ClCo2I3, sheet
functional: PET-OMat-S (machine-learned potential)
mixing energy relative to isostructural CoCl2 and CoI2 sheets: 22.08 meV atom⁻¹